First-principles data

Compound; System; Method; Remark; Result
low-density amorphous InGaZnO₄ (4.75 g/cm³); "In atom (neighbours O at 2.12, 2.17, 2.21, 2.28 and 2.39 Å; H at 1.95 Å; nearest metal Ga at 3.07 Å; 1.95 Å from the defect) at an O vacancy holding two H (charge +1; as two H on metals; the missing O was bonded to 1 In and 3 Zn; nearest metals Zn at 1.8 Å, In at 2.0 Å, Zn at 2.1 Å, Zn at 3.0 Å and Zn at 3.1 Å)"; HSE06 on r2SCAN geometries; "a learned potential made the glass; the structure isn't a minimum in HSE06; this form is never the stable one in HSE06"; "s-orbital spin population in the atom's PAW sphere 0.007 electrons; p-electron spin moment of the atom within its PAW sphere 0.009 electrons; on-site d spin population (PAW sphere) 0.004 electrons"
amorphous In-Zn oxide (In:Zn = 1:2); "In atom (neighbours O at 2.15, 2.18, 2.21, 2.25, 2.25 and 2.25 Å; nearest metal Zn at 2.98 Å; 3.53 Å from the defect) at an O vacancy (charge +1; the missing O was bonded to 2 In and 2 Zn; nearest metals In at 1.8 Å, Zn at 2.0 Å, In at 2.6 Å, Zn at 3.0 Å and Zn at 3.0 Å)"; HSE06 on r2SCAN geometries; "a learned potential made the glass; this form is never the stable one in HSE06"; "s-orbital spin population in the atom's PAW sphere -0.001 electrons; p-electron spin moment of the atom within its PAW sphere -0.002 electrons; on-site d spin population (PAW sphere) -0.001 electrons"
amorphous In-Ga-Zn-O (In:Ga:Zn = 4:2:3); "In atom (neighbours O at 2.11, 2.14, 2.30, 2.35, 2.39 and 2.56 Å; nearest metal Ga at 3.03 Å; 2.07 Å from the defect) at an O vacancy (charge +1; the missing O was bonded to 2 In and 1 Ga; nearest metals Ga at 1.7 Å, In at 2.0 Å, In at 2.1 Å, In at 3.1 Å and Ga at 3.2 Å)"; LAK on r2SCAN geometries; "a learned potential made the glass; this form is never the stable one in HSE06"; "s-orbital spin population in the atom's PAW sphere 0.033 electrons; p-electron spin moment of the atom within its PAW sphere 0.038 electrons; on-site d spin population (PAW sphere) 0.009 electrons"
amorphous In-Ga-Zn oxide (In:Ga:Zn = 3:1:1); "O atom (neighbours Ga at 1.92 Å (which has 3 O), Zn at 1.95 Å (4 O), In at 2.06 Å (4 O), In at 2.31 Å (5 O); 2.47 Å from the defect) at an O vacancy (charge +1; the missing O was bonded to 2 In, 1 Ga and 1 Zn; nearest metals Ga at 1.6 Å, In at 2.2 Å, In at 2.3 Å, Zn at 2.6 Å and Ga at 3.2 Å)"; HSE06 on r2SCAN geometries; "a learned potential made the glass; the structure isn't a minimum in HSE06; it may ionize in a larger cell; this form is never the stable one in HSE06"; "s-orbital spin population in the atom's PAW sphere 0.010 electrons; p-electron spin moment of the atom within its PAW sphere 0.059 electrons"